Calculated properties

formula & symmetry & case & functional & remark & result \\
\hline
transition state for S diffusion into Ru(10-10) & - & 1.4 S atoms/nm², between its most stable site on the surface and that 2.15 to 4.3 Å deep & rev-vdW-DF2 & rough, as the saddle is mainly a motion of other atoms; the saddle leads to a state with a displaced host atom & frozen-host vibration frequency of the sulfur atom for the softer of its two modes transverse to the path 374 cm^-1; vibrational wavenumber of S in the frozen host (upper of two modes normal to the path) 431 cm^-1 \\
gaseous Zr(NHtBu)(OMe)3⁺ & - & doublet, cation of: (tert-butylamido)trimethoxozirconium & ωB97X-D3(BJ) & - & Hirshfeld partial charge on zirconium 0.90 e; Hirshfeld group charge of t-BuNH 0.47 e; Hirshfeld q(OMe) per ligand -0.12 e; Hirshfeld Nα − Nβ for the Zr atom 0.03; tert-butylamido ligand spin population (Hirshfeld) 0.94; Hirshfeld α − β electron population on each methoxo ligand 0.02 \\
amorphous In2O3 & - & one H2 molecule, at one cell's bottleneck, in a ring of 4 In and 4 O atoms, centred 1.42 Å from the nearest atom of the undisturbed glass, closest contact H to O 1.79 Å & r2SCAN on r2SCAN+rVV10 geometries & not checked against measurements; a learned potential made the glass; for the intact gas, which may also react with the glass & permeation barrier (highest point on the lowest-barrier path through the glass, relative to the free gas) 2.04 eV; Ea for diffusion (highest transition state on the easiest route through the glass vs. the most stable site) 1.93 eV \\
cristobalite-like germanium diselenide & I-42d & substitutional Bi on the Ge site (Bi(Ge)) & G₀W₀@r2SCAN + r2SCAN+rVV10 relaxation energies & spin-orbit coupling matters here, and is left out; a charge may not be stable; not converged with the cell's size; not checked against measurements & (+1/0) level relative to the valence band maximum 0.81 eV; (0/-1) level relative to the valence band maximum 0.97 eV \\
a-In–Ga–Zn–O with cation ratio In:Ga:Zn = 2:3:1 & - & Zn atom (bonded to 4 O; 3.46 Å from the defect) at interstitial H (charge +1; as a hydroxyl; nearest metals In at 2.5 Å, In at 2.6 Å, In at 2.8 Å, In at 2.9 Å and Ga at 3.1 Å) & LAK on r2SCAN geometries & such values missed their lab check; a learned potential made the glass & C_Q(⁶⁷Zn) -33.1 MHz \\
bare rutile GeO2(110) & - & ordered monolayer of the thiol C18H38S (R-SH → RS* + H*, R = octadecyl, H* on a surface anion), 4.2 molecules per nm², 3 per cell & r2SCAN+rVV10 on rev-vdW-DF2 geometries & this kind of calculation missed its lab check; sensitive to the slab's thickness; such changes were mostly too negative; not every molecule is bonded to the surface; protons moved, so the layer isn't quite the equation's product & vacuum level shift ΔE_vac on coating, excluding band bending -1.53 eV \\
amorphous phase of SnO2 & - & reaction Sn-O + NH3 → Sn-NH2 + H-O of one molecule with one Sn-O bond, at one 2.07 Å bond picked as typical, with the attacked Sn bonded to 5 O, and the leaving O to 3 Sn at angles of 113° and 128° to the bond, at the transition state & r2SCAN+rVV10 & a learned potential made the glass; other bonds change too; the attacked bond doesn't fully break & imaginary wavenumber ν̃‡ with the spectator glass atoms fixed 259 cm^-1; interatomic distance from the attacked Sn center to the leaving-group O 2.03 Å; d(Sn–N) between the attacked atom and the N from the molecule 2.77 Å; internuclear distance r from the transferred H to the N of the attacking molecule 1.56 Å; O(leaving)–H(transferred) distance 1.04 Å \\
NbSi2 (niobium disilicide) & P6222 & substitutional K on the Nb site (K(Nb)) & RPBE on r2SCAN geometries & not checked against measurements & solution energy of K relative to bulk K and bulk Nb 7.17 eV \\
Cu(Me-amd) adsorbed on Al/Cu-terminated θ-CuAl2(101) & - & Me-amd: N,N'-dimethylacetamidinate & detailed balance with unit sticking on RPBE//rev-vdW-DF2 & the same calculation in rev-vdW-DF2 missed its lab check on binding energies & log10 k_des (s⁻¹) at 200 °C -15.8; log10 k_des (s⁻¹) at 300 °C -9.7; log10 k_des (s⁻¹) at 400 °C -5.5 \\
F-terminated wurtzite ZnO(10-10) with 11.9 F/nm² & - & ligand transfer F* + ZrCl4 → Cl* + ZrFCl3, which hands Cl to a top Zn atom (originally bonded to 4 F and 1 O), 1.34 nm² cell & r2SCAN+rVV10 & this method missed its lab check on barriers; a higher saddle may lie on the way; other bonds change too; the surface is metastable, as it has a lower form & activation barrier relative to the adsorbed state 0.36 eV \\
MgO (magnesium oxide) & Fm-3m & vacancy-Ga pair (V(Mg)–Ga(Mg)), charge 0, spin 1/2, about Cs symmetry & DD-PBE0 on HSE06 geometries & HSE06, which gave the structure, may spread the hole too far & net unpaired spin on all gallium atoms combined 0.00 electrons; net unpaired spin on all magnesium atoms combined -0.01 electrons; net unpaired spin on all oxygen atoms combined 1.01 electrons \\
clean (001) surface of monoclinic ZrO2 & - & ordered monolayer of the phosphonic acid C4H11O3P (R-PO(OH)2 → RPO3H* + H*, R = butyl, H* on a surface anion), 3.73 molecules per nm², 1 per cell & optB88-vdW on rev-vdW-DF2 geometries & not checked against measurements; the surface may rebuild to a lower form & average reaction energy per adsorbate (uncoated surface and gas as reference, negative = favourable) -3.73 eV \\
RuCp2 adsorbed on AlN(10-10), with one NH2 on each top Al and one H on each top N & - & coverage 1.08 per nm², intact & HSE06-D3//r2SCAN+rVV10 & not checked against measurements & adsorption energy E_ads (negative = exothermic) -0.64 eV \\
formation of SiCl(CH2)(CH3)2 and HBr from SiCl(CH3)3 and a free Br atom via gas-phase abstraction & - & - & PBE0-D3(BJ)//ωB97X-D3(BJ) & - & enthalpy change from reactants to products at 298 K 55.8 kJ mol⁻¹ \\
AgScP2Se6 monolayer with the CuInP2S6 prototype structure & - & relaxed from a polar start, dipole pointing up & r2SCAN & not checked against measurements; it has no polar well & energy of the valence band top measured from the vacuum level above -5.957 eV; CBM vs. vacuum (top surface) -4.010 eV \\
reactant-side complex (gas-phase silylation, ScBr3 + SiHCl3 → Sc(SiCl3)Br2 + HBr) & - & singlet & ωB97X-D3(BJ) & - & entropy relative to the separated reactants at 298 K and 1 bar -156.3 J/(mol K); r(Sc–Cl) for the extra bond linking the two reactants 2.59 Å; Sc-Cl Mayer bond order (extra bond between the reactants) 0.39; Hirshfeld group charge Q of the atoms originating from the first reactant -0.29 e \\